Simulation summary

With r2SCAN molecular dynamics, we obtain for a recoil event initiated on the tungsten sublattice of tungsten disulphide (2H stacking, PKA with 6 bonded S, 150-atom cell, 0 K, lattice from r2SCAN+rVV10, launched along [-1 0.52 0.48 0.11] (36° from a bonded neighbour), path 0.9 Å from the W atom 3.0 Å in front, one trajectory with 35.7 eV recoil energy) a time to peak potential energy of 153.1 fs, a displacement of the primary knock-on atom from its lattice site at maximum potential energy of 3.30 angstrom, a S–S distance of closest approach in the simulation cell of 1.95 angstrom, a d_min(S–W) reached in the cell of 1.83 angstrom and a W–W distance of closest approach in the simulation cell of 1.83 angstrom.